gaseous MoHCl3⁻, quartet, anion of: trichlorohydridomolybdenum by B2GP-PLYP-D3(BJ)//ωB97X-D3(BJ) (remark: the doublet is spin-contaminated, so the true gap may differ much) => change in electronic energy from quartet to doublet 0.54 eV
gaseous Mo(NtBu)2⁻, quartet, anion of: bis(tert-butylimido)molybdenum by B2GP-PLYP-D3(BJ)//ωB97X-D3(BJ) (remark: the doublet is spin-contaminated, so the true gap may differ much) => change in electronic energy from quartet to doublet 0.16 eV
gaseous Mo(CO)(NH3)⁻, quartet, anion of: ammine(carbonyl)molybdenum by B2GP-PLYP-D3(BJ)//ωB97X-D3(BJ) (remark: the doublet is spin-contaminated, so the true gap may differ much) => change in electronic energy from quartet to doublet 0.14 eV
gaseous MoCl3(NCMe)2, name: bis(acetonitrile)trichloromolybdenum by r2SCAN-D4//ωB97X-D3(BJ) => change in electronic energy from quartet to doublet 0.15 eV
gaseous Nb(NMe2)2, name: bis(dimethylamido)niobium by B2GP-PLYP-D3(BJ)//ωB97X-D3(BJ) (remark: the doublet is spin-contaminated, so the true gap may differ much) => change in electronic energy from quartet to doublet 0.27 eV
gaseous FeF(CO)2, name: dicarbonylfluoroiron by r2SCAN-D4//ωB97X-D3(BJ) (remark: a ground state's spin is unsure) => change in electronic energy from quartet to doublet -0.15 eV
gaseous IrCl⁺, quartet, cation of: iridium monochloride by B2GP-PLYP-D3(BJ)//ωB97X-D3(BJ) (remark: the doublet is spin-contaminated, so the true gap may differ much) => change in electronic energy from quartet to doublet 0.44 eV
gaseous Os(OH)4⁻, quartet, anion of: tetrahydroxoosmium by r2SCAN-D4//ωB97X-D3(BJ) (remark: the doublet is spin-contaminated, so the true gap may differ much) => change in electronic energy from quartet to doublet 0.50 eV
gaseous Nb(NEt2)3⁻, quartet, anion of: tris(diethylamido)niobium by ωB97M-V//ωB97X-D3(BJ) => change in electronic energy from quartet to doublet 0.27 eV
gaseous MoCl2(CO)⁺, quartet, cation of: carbonyldichloromolybdenum by ωB97M-V//ωB97X-D3(BJ) (remark: the doublet is spin-contaminated, so the true gap may differ much) => change in electronic energy from quartet to doublet 0.35 eV
gaseous MoOS⁻, quartet, anion of: oxosulfidomolybdenum by PBE0-D3(BJ)//ωB97X-D3(BJ) (remark: the doublet is spin-contaminated, so the true gap may differ much) => change in electronic energy from quartet to doublet 0.53 eV
gaseous CoH2Cl⁻, quartet, anion of: chlorodihydridocobalt by B2GP-PLYP-D3(BJ)//ωB97X-D3(BJ) => change in electronic energy from quartet to doublet 0.21 eV
gaseous Co(O2CH)2, name: bis(formato)cobalt by B2GP-PLYP-D3(BJ)//ωB97X-D3(BJ) => change in electronic energy from quartet to doublet 0.75 eV
gaseous IrMeCl2⁺, quartet, cation of: dichloro(methyl)iridium by r2SCAN-D4//ωB97X-D3(BJ) (remark: a ground state's spin is unsure) => change in electronic energy from quartet to doublet 0.06 eV
gaseous MoCl2(NCMe)2⁺, quartet, cation of: bis(acetonitrile)dichloromolybdenum by PBE0-D3(BJ)//ωB97X-D3(BJ) => change in electronic energy from quartet to doublet 0.33 eV
gaseous MoCl4(PMe3)⁻, quartet, anion of: tetrachloro(trimethylphosphine)molybdenum by PBE0-D3(BJ)//ωB97X-D3(BJ) (remark: the doublet is spin-contaminated, so the true gap may differ much) => change in electronic energy from quartet to doublet 0.52 eV
gaseous MoFCl⁺, quartet, cation of: chlorofluoromolybdenum by PBE0-D3(BJ)//ωB97X-D3(BJ) (remark: the doublet is spin-contaminated, so the true gap may differ much) => change in electronic energy from quartet to doublet 0.54 eV
gaseous TiCpBr⁻, quartet, anion of: bromo(cyclopentadienyl)titanium by B2GP-PLYP-D3(BJ)//ωB97X-D3(BJ) (remark: the doublet is spin-contaminated, so the true gap may differ much; a ground state's spin is unsure) => change in electronic energy from quartet to doublet 0.54 eV
gaseous MoH4⁻, quartet, anion of: molybdenum tetrahydride by B2GP-PLYP-D3(BJ)//ωB97X-D3(BJ) => change in electronic energy from quartet to doublet 0.41 eV
gaseous MoFCl3⁻, quartet, anion of: trichlorofluoromolybdenum by B2GP-PLYP-D3(BJ)//ωB97X-D3(BJ) (remark: the doublet is spin-contaminated, so the true gap may differ much) => change in electronic energy from quartet to doublet 0.50 eV
gaseous OsBr3, name: osmium tribromide by r2SCAN-D4//ωB97X-D3(BJ) (remark: the doublet is spin-contaminated, so the true gap may differ much) => change in electronic energy from quartet to doublet 0.53 eV
gaseous MoOCl, name: chlorooxomolybdenum by r2SCAN-D4//ωB97X-D3(BJ) (remark: the doublet is spin-contaminated, so the true gap may differ much) => change in electronic energy from quartet to doublet 0.48 eV
gaseous RhFCl2⁻, quartet, anion of: dichlorofluororhodium by r2SCAN-D4//ωB97X-D3(BJ) (remark: a ground state's spin is unsure) => change in electronic energy from quartet to doublet 0.02 eV
gaseous Hf(MeCp)2⁻, quartet, anion of: bis(methylcyclopentadienyl)hafnium by PBE0-D3(BJ)//ωB97X-D3(BJ) (remark: more diffuse functions might bind the anion more) => change in electronic energy from quartet to doublet 0.21 eV